Simulation summary

When Y2H2BrI3 in P-3m1 (P-3m1 order with 5% unlike pairs) is calculated with CAM-B3LYP, the computed energy band gap is 6.81 eV.
We ran hybrid DFT (HSE06) on Rb3TcO4 in I-42m, tetragonal (uniaxial strain ε = +1% along [100]) and found that its V/N is 21.7 Å^3/atom.
We ran HISS on Sc4SnSe3 in Cmmm, orthorhombic and found that its bulk elastic modulus is 82 GPa.
We ran DFT (r2SCAN) on BaSrSn2Se4 in P2/m, monoclinic and found that its ΔHf is -1.33 eV per atom.
When In7GaN5As3 in P3m1 is calculated with SOGGA, the ΔHf is 0.07 eV per atom.
When V4AgAuS8 in Cm, monoclinic (pressure: 1.5 GPa) is calculated with DFT (PBEsol), the DOS within ~0.4 eV of EF is 0.579 states/eV per atom.
When CoNi3Si8 in Cmmm, orthorhombic (+1.5% (010) biaxial strain) is calculated with SevenNet-l3i5 (machine-learned potential), the strain energy per atom is 1.809 meV/atom and the average in-plane stress (tensile positive) is 1.516 GPa.
When YPd in Cmcm, orthorhombic (lattice parameters set to YCu values) is calculated with DFT (PBEsol), the DOS within ~0.2 eV of EF is 0.654 states/eV per atom, the mean Fermi velocity ⟨vF⟩ is 4.876 10⁵ m/s, the Voigt–Reuss–Hill shear modulus is 32.75 GPa, the isotropic Young's modulus in the Voigt–Reuss–Hill (VRH) scheme is 89.37 GPa, the νH is 0.364 and the polycrystalline P-wave velocity is 4.430 km s⁻¹.